According to r²SCAN, monoclinic Ti₉C₆Bi₂ (Cm, monoclinic) has a ΔEf of -0.78 eV atom⁻¹. According to r²SCAN, rhombohedral MoB₆O₁₂ (R-3, rhombohedral) has a ΔEf of -2.37 eV atom⁻¹. At the r²SCAN+rVV10 level, SrCa2GeI2 (F222) shows a ΔEf of -1.31 eV atom⁻¹. At the r²SCAN level, orthorhombic Ba₃LaY₈O₁₆ (Pmn2₁, orthorhombic) shows a ΔEf of -3.58 eV atom⁻¹. At the r²SCAN level, trigonal RbHf₆N₇ (P3m1, trigonal) shows a ΔEf of -1.74 eV atom⁻¹. According to r²SCAN, Sm3Y2Pt2Pb (P-42m) has a ΔEf of -0.95 eV atom⁻¹. At the r²SCAN level, orthorhombic TaCu₆Ga₄Al₂ (Immm, orthorhombic) shows a ΔEf of -0.15 eV atom⁻¹. At the r²SCAN+rVV10 level, hexagonal LaNb₃W₃MoS₁₄ (P-6, hexagonal) shows a ΔEf of -1.24 eV atom⁻¹. At the r²SCAN level, tetragonal Nb₄MoGe₅Sb₅ (P4/nmm, tetragonal) shows a ΔEf of -0.29 eV atom⁻¹. At the r²SCAN level, orthorhombic InTiNbO₅ (Pnma, orthorhombic) (no spin) shows a ΔEf of -2.65 eV atom⁻¹. According to r²SCAN+U, triclinic Y₁₈MnMo₅O₃₆ (P1, triclinic) has a ΔEf of -3.46 eV atom⁻¹. At the r²SCAN level, monoclinic LiYC₃Te₂ (P2₁/m, monoclinic) shows a ΔEf of -0.85 eV atom⁻¹. At the r²SCAN level, Zr2Sb (I4/mmm) shows a ΔEf of -0.74 eV atom⁻¹. At the r²SCAN+U level, monoclinic SrLaNiTaO₆ (Pc, monoclinic) shows a ΔEf of -3.11 eV atom⁻¹. According to r²SCAN, cubic Ni₆PtSi (Fm-3m, cubic) has a ΔEf of -0.21 eV atom⁻¹. According to r²SCAN+rVV10, Ba5PS3 (P2/m) has a ΔEf of -1.96 eV atom⁻¹.